Task: estimate the PBEsol on rescaled r²SCAN geometries result for a free-standing 1.02 nm diameter [110] nanowire of TaN (Fm-3m) (24 atoms per repeat, as Ta12N12) (remark: this method missed its lab check on elements' work functions).
Answer: workfunction ϕ 4.17 eV

Task: estimate the RPBE on rescaled r²SCAN geometries result for an isolated 0.47 nm thick (01-11) slab of Ta2N (P-3m1) (6 atomic layers thick, Ta surface and N subsurface layers on each side, 0.18 Å apart before relaxation) (remark: this method missed its lab check on elements' work functions).
Answer: workfunction ϕ 3.57 eV

Task: estimate the RPBE on rescaled r²SCAN geometries result for a free-standing 0.8 nm thick (10-10) film of Pt2Al3 (P-3m1) (7 atomic layers, both faces Al-terminated) (remark: this method missed its lab check on elements' work functions).
Answer: workfunction ϕ 3.76 eV

Task: estimate the RPBE on rescaled r²SCAN geometries result for an isolated 1.38 nm thick (010) slab of PdSi (Pnma) (8-atomic-layer-thick film) (remark: this method missed its lab check on elements' work functions).
Answer: workfunction ϕ 4.50 eV

Q: What does PBEsol on rescaled r²SCAN geometries give for an isolated 1.03 nm thick (100) slab of Ta2Si (I4/mcm) (10 atomic layers, symmetric Si termination) (remark: this method missed its lab check on elements' work functions)?
A: The workfunction ϕ is 4.58 eV.

Q: What does rev-vdW-DF2//r²SCAN+rVV10 give for F-adsorbed Ru(10-10) (θ = 13.1 F/nm², initially adsorbate-free surface) (0.92 nm² surface cell) (remark: r2SCAN+rVV10 missed its lab check on level shifts; r2SCAN+rVV10's magnetism here may be an artefact)?
A: The electronic work function is 6.85 eV and the shift in work function (ΔΦ) caused by the surface modification is 1.84 eV.

Q: What does rev-vdW-DF2 give for an atomic C overlayer on Al/Cu-terminated η2-CuAl(001) (b < c < a setting) (surface cell area 1.23 nm²) (remark: the surface itself rearranges)?
A: The φ (coverage 8.1 nm⁻²) is 4.34 eV, the average QTAIM (Bader) charge per adsorbate at 8.1 nm⁻² is -2.25 e, the φ (coverage 10.6 nm⁻²) is 4.52 eV and the average QTAIM (Bader) charge per adsorbate at 10.6 nm⁻² is -2.11 e.

Q: What does RPBE on rescaled r²SCAN geometries give for an isolated [111] wire in vacuum, 1.92 nm in diameter, of NiAl (Pm-3m) (wire stoichiometry Al61Ni61, 122 atoms in the 1D unit cell) (remark: this method missed its lab check on elements' work functions)?
A: The workfunction ϕ is 4.57 eV.